{"formula": "wurtzite gallium(III) nitride", "sg": "P63mc, no. 186", "case": "Zn dopant on a Ga site (ZnGa), charge 0, spin 1/2, about Cs symmetry, nucleus: Ga with 4 N at 1.93 to 1.95 Å, 1.95 Å from the atom with the most spin", "xc": "DD-PBE0 on HSE06 geometries", "remark": "the isotropic part lacks core polarization", "gallium-69 contact hyperfine constant [MHz]": -73.8, "Ga-69 dipolar hyperfine constant A_dip (A∥ = A_iso + 2A_dip) [MHz]": 1.15}